Calculations on a two-dimensional structure of PbSe with rev-vdW-DF2 (remark: doubtful) yield an ionization potential (IP) of 6.55 eV.